Calculations on monoclinic NiSbBO5 (C2/c, monoclinic) with r²SCAN+U yield a hole effective mass at 14° from the normal to the bc plane of 1.4 m_e, a m_h* (∥ b) of 4.2 m_e and a valence-band hole effective mass at an angle of 14° to c of 4.3 m_e.

Calculations on orthorhombic BaSrMnSe3 (Pnma, orthorhombic) with r²SCAN+rVV10 yield a hole mass parallel to the c-axis of 1.5 m_e, a hole effective mass along the a axis of 2.7 m_e and a m_h* (∥ b) of 9.2 m_e.

With r²SCAN+rVV10, we obtain for monoclinic C3H18ClLaNO13P3 (Cc, monoclinic) a hole effective mass at 17° from the normal to the bc plane of 5.2 m_e, a m_h* (∥ b) of 21 m_e and a valence-band hole effective mass at an angle of 17° to c of 46 m_e.

With r2SCAN, we obtain for orthorhombic FrAgF5 (Immm, orthorhombic) a hole effective mass along the a axis of 0.043 m_e, a hole mass parallel to the c-axis of 17 m_e and a m_h* (∥ b) of 35 m_e.

Calculations on monoclinic TlSrTiBr6 (Cc, monoclinic) with r²SCAN+U+rVV10 yield an effective mass of holes at an angle of 9° to [10−1] of 4.8 m_e, an effective mass of holes at an angle of 18° to [101] of 19 m_e and a m_h* (∥ b) of 31 m_e.

Calculations on triclinic Tl2PbCrCl6 (P-1, triclinic) with r²SCAN+U+rVV10 yield an effective mass of holes at an angle of 24° to [11−1] of 2.1 m_e, an effective hole mass along a direction 5° from the a axis of 4.5 m_e and an effective mass of holes at an angle of 16° to [1−1−1] of 48 m_e.

Calculations on monoclinic KTlFe2Cl8 (C2/m, monoclinic) with r²SCAN+U+rVV10 yield an effective mass of holes at an angle of 3° to [101] of 3.3 m_e, a m_h* (∥ b) of 6.5 m_e and an effective mass of holes in the [10−1] direction of 14 m_e.

With r²SCAN+rVV10, we obtain for SbBO3 (P-1) an effective mass of holes at an angle of 15° to [1−11] of 0.51 m_e, an effective mass of holes at an angle of 23° to [110] of 1.2 m_e and an effective mass of holes at an angle of 15° to [011] of 2.2 m_e.

With r2SCAN, we obtain for monoclinic Zn7Sb2O12 (C2/c, monoclinic) an effective hole mass along a direction 3° from the a axis of 2.4 m_e and a m_h* (∥ b) of 2.5 m_e.

With r2SCAN, we obtain for LiIr(SO4)2 (C2/m) a m_h* (∥ b) of 1.3 m_e.

With r²SCAN+rVV10, we obtain for triclinic CuSe4S2Br2 (P-1, triclinic) a hole mass 13° off the (010) normal of 2.3 m_e, a valence-band hole effective mass at an angle of 13° to c of 4.1 m_e and an effective hole mass along a direction 13° from the a axis of 4.7 m_e.

With r²SCAN+rVV10, we obtain for tetragonal MgCdSn2As4 (I-4, tetragonal) a hole effective mass in the ab plane of 0.47 m_e and a hole mass parallel to the c-axis of 0.41 m_e.

Calculations on monoclinic LiFe(SeO4)2 (C2/m, monoclinic) with r²SCAN+U yield a m_h* (∥ b) of 1.6 m_e, an effective hole mass along a direction tilted 15° from the normal to the a–b plane of 4.8 m_e and an effective hole mass along a direction 15° from the a axis of 18 m_e.

Calculations on monoclinic Ca4SiBr4 (C2/m, monoclinic) with r²SCAN+rVV10 yield a m_h* (∥ b) of 0.27 m_e, a hole effective mass at 10° from the normal to the bc plane of 8.5 m_e and a valence-band hole effective mass at an angle of 10° to c of 13 m_e.

With r²SCAN+rVV10, we obtain for C15H13BrN2 (P-1) an effective mass of holes at an angle of 18° to [101] of 13 m_e and an effective mass of holes at an angle of 17° to [11−1] of 41 m_e.

Calculations on hexagonal RbCmS2 (P6_3/mmc, hexagonal) with r²SCAN+rVV10 yield a hole effective mass in the ab plane of 0.68 m_e and a hole mass parallel to the c-axis of 23 m_e.

Calculations on monoclinic CsLuGeS3 (P2_1/m, monoclinic) with r²SCAN+rVV10 yield a m_h* (∥ b) of 0.43 m_e and an effective mass of holes in the [101] direction of 1.3 m_e.

Calculations on monoclinic AgPtF5 (C2/c, monoclinic) with r2SCAN yield a hole effective mass at 8° from the normal to the bc plane of 2.5 m_e, a valence-band hole effective mass at an angle of 8° to c of 15 m_e and a m_h* (∥ b) of 27 m_e.

Calculations on Tl2PtU3O12 (R-3m) with r2SCAN yield a hole effective mass in the ab plane of 1.3 m_e and a hole mass parallel to the c-axis of 2.7 m_e.

Calculations on AlSiPo (R-3m) with r²SCAN+rVV10 yield a hole effective mass in the ab plane of 0.94 m_e and a hole mass parallel to the c-axis of 0.13 m_e.

With r²SCAN+U+rVV10, we obtain for trigonal SrPbMnBr6 (P-31c, trigonal) a hole effective mass in the ab plane of 2.6 m_e and a hole mass parallel to the c-axis of 23 m_e.

With r2SCAN, we obtain for tetragonal RaMn2P2 (I4/mmm, tetragonal) a hole effective mass in the ab plane of 1.2 m_e and a hole mass parallel to the c-axis of 0.96 m_e.

Calculations on triclinic C13H14BrNO (P-1, triclinic) with r²SCAN+rVV10 yield an effective mass of holes at an angle of 4° to [110] of 20 m_e.

Calculations on monoclinic V2F7 (C2/c, monoclinic) with r²SCAN+U yield an effective hole mass along a direction tilted 19° from the normal to the a–b plane of 17 m_e and an effective hole mass along a direction 19° from the a axis of 28 m_e.

With r2SCAN, we obtain for Cu2ZrTeSeS (C2/m) a m_h* (∥ b) of 0.12 m_e, a valence-band hole effective mass at an angle of 5° to c of 0.59 m_e and a hole effective mass at 5° from the normal to the bc plane of 3.1 m_e.

Calculations on rhombohedral Si19Te8 (R3c, rhombohedral) with r2SCAN yield a hole effective mass in the ab plane of 0.94 m_e and a hole mass parallel to the c-axis of 2.3 m_e.

With r²SCAN+U+rVV10, we obtain for monoclinic CsZnVCl6 (C2, monoclinic) a m_h* (∥ b) of 11 m_e and an effective hole mass along a direction 18° from the a axis of 26 m_e.

With r²SCAN+U, we obtain for orthorhombic CaFe2O4 (monocalcium ferrite) (Cmcm, orthorhombic) a hole mass parallel to the c-axis of 2.0 m_e, a hole effective mass along the a axis of 2.1 m_e and a m_h* (∥ b) of 4.9 m_e.

Calculations on monoclinic Rb2Bi2US6 (C2/m, monoclinic) with r²SCAN+rVV10 yield a hole effective mass along the a axis of 8.4 m_e.

Calculations on triclinic C11H6Cl2FN (P-1, triclinic) with r²SCAN+rVV10 yield an effective hole mass along a direction 2° from the a axis of 1.7 m_e and a m_h* (∥ b) of 14 m_e.

With r²SCAN+U, we obtain for NiZrF6 (R-3) a hole effective mass in the ab plane of 23 m_e and a hole mass parallel to the c-axis of 12 m_e.

With r²SCAN+U, we obtain for h-LuFeO3 (P6_3cm, hexagonal) a hole effective mass in the ab plane of 5.2 m_e and a hole mass parallel to the c-axis of 2.0 m_e.